compound & symmetry & method & remark & bulk over shear modulus & longitudinal sound speed [km/s] & transverse sound speed [km/s] & mean sound speed [km/s] & Debye temperature [K] & minimum lattice thermal conductivity [W/(m K)] & measured \\
\hline
Sc3SnN & Cmmm & r²SCAN & metallic, and in good metals electrons carry most of the heat & 1.48 & 6.36 & 3.79 & 4.20 & 477 & 1.1 & - \\
Mg8NiSn2 intermetallic & #71 & r²SCAN & metallic, and in good metals electrons carry most of the heat & 2.11 & 4.77 & 2.57 & 2.87 & 309 & 0.72 & - \\
Sc2CuZn & Cmcm & r²SCAN & metallic, and in good metals electrons carry most of the heat & 2.11 & 5.25 & 2.83 & 3.16 & 361 & 0.89 & - \\
MoPt6Ga & P4/mmm & r²SCAN & metallic, and in good metals electrons carry most of the heat & 2.98 & 4.48 & 2.15 & 2.42 & 291 & 0.80 & - \\
SrCaV2O6 & Pmc21 & r²SCAN+U & - & 1.88 & 7.93 & 4.42 & 4.92 & 656 & 1.9 & - \\
ordered CaIn0.8Ga0.2 & #123 & r²SCAN & metallic, and in good metals electrons carry most of the heat & 1.64 & 3.98 & 2.31 & 2.57 & 253 & 0.53 & - \\
Y2Co2In intermetallic & #71 & r²SCAN & metallic, and in good metals electrons carry most of the heat & 2.01 & 4.23 & 2.32 & 2.58 & 280 & 0.66 & - \\
CsOsC3O3Cl3 & #14 & r²SCAN & - & 2.09 & 1.92 & 1.04 & 1.16 & 120 & 0.27 & - \\
rubidium fluoride RbF4 & #1 & r²SCAN & - & 2.67 & 2.73 & 1.36 & 1.53 & 174 & 0.44 & - \\
La2Mg4NiRu intermetallic & #38 & r²SCAN & metallic, and in good metals electrons carry most of the heat & 2.83 & 3.94 & 1.93 & 2.17 & 228 & 0.54 & - \\
SrMgZnGe2 & I-4m2 & r²SCAN & metallic, and in good metals electrons carry most of the heat & 1.53 & 4.62 & 2.73 & 3.03 & 323 & 0.72 & - \\
Pt3Ge4 & R-3m & r²SCAN & metallic, and in good metals electrons carry most of the heat & 5.23 & 3.95 & 1.54 & 1.75 & 200 & 0.58 & - \\
ScCoGe & Pnma & r²SCAN & metallic, and in good metals electrons carry most of the heat & 1.51 & 5.88 & 3.49 & 3.86 & 462 & 1.2 & - \\
MnPSe3 & #148 & r²SCAN+rVV10 & - & 1.64 & 3.42 & 1.98 & 2.20 & 229 & 0.50 & - \\
ScFeGa5 intermetallic & #123 & r²SCAN & metallic, and in good metals electrons carry most of the heat & 1.66 & 5.02 & 2.90 & 3.22 & 379 & 0.94 & - \\
cesium holmium zinc selenide CsHoZnSe3 & #63 & r²SCAN+rVV10 & - & 1.51 & 3.16 & 1.88 & 2.08 & 201 & 0.40 & - \\
BaMg4Cu intermetallic & #51 & r²SCAN & metallic, and in good metals electrons carry most of the heat & 1.75 & 4.06 & 2.31 & 2.57 & 257 & 0.55 & - \\
Cu2MgSiSe2S2 & #42 & r²SCAN & - & 2.51 & 5.20 & 2.65 & 2.97 & 325 & 0.79 & - \\
copper nickel rhodium oxide Cu3Ni2RhO6 & #12 & r²SCAN+U & metallic, and in good metals electrons carry most of the heat & 3.27 & 5.80 & 2.70 & 3.04 & 406 & 1.3 & - \\
Cd3Se2S & #9 & r²SCAN+rVV10 & - & 3.81 & 3.79 & 1.67 & 1.89 & 187 & 0.44 & - \\
claudetite II (As2O3) & #14 & r²SCAN+rVV10 & - & 1.51 & 3.11 & 1.84 & 2.04 & 241 & 0.60 & As2O3 (phase not stated): Debye temperature = 140 K (calorimetric) \\
lanthanum zinc palladium oxide La2ZnPdO6 & #148 & r²SCAN & - & 2.88 & 5.75 & 2.80 & 3.15 & 405 & 1.2 & - \\
barium indium oxide Ba2In2O5 & #25 & r²SCAN & - & 2.20 & 5.21 & 2.77 & 3.10 & 360 & 0.91 & - \\
CuBi intermetallic & #51 & r²SCAN+rVV10 & metallic, and in good metals electrons carry most of the heat & 3.25 & 2.54 & 1.19 & 1.34 & 143 & 0.35 & - \\